Simulation summary

Rb3Cl2Br (space group P-6m2, hexagonal)
functional: DFT-PBE
E_form: -1.9 eV per atom

Zn4OSe3 (space group R3m)
functional: PBE+U
calculated minimum direct energy gap: 0.198 eV

TaAgCo2 (space group P4/mmm, tetragonal)
functional: DFT-PBE
average volume per atom: 14 Å^3/atom

Zn2SSe (space group P-4m2)
functional: PET-OMat-S (machine-learned potential)
average volume per atom: 22 Å^3/atom